Calculated properties

r2SCAN predicts that LaPdPtGe2 (P4/nmm) has a La 5d orbital occupancy per atom of 2.1, an occupied La 5d band centre relative to E_F of -2.69 eV, a La 4f orbital occupancy per atom of 0.2, an occupied La 4f band centre relative to E_F of -2.11 eV, a Pd 4d orbital occupancy per atom of 9.2 and an occupied Pd 4d band centre relative to E_F of -3.41 eV.
r2SCAN+rVV10 gives NaPuTe2 (R-3m) a heat of formation of -1.37 eV atom⁻¹.
r2SCAN gives CuSe2O5 (Pbcn) an energy above the convex hull of 30 meV per atom, a cohesion energy of 3.64 eV atom⁻¹ and a density of 4.76 g/cm^3.
r2SCAN predicts that Li2ScTiS4 (P2/m) has a Fermi-level density of states of 0.15 per eV per atom.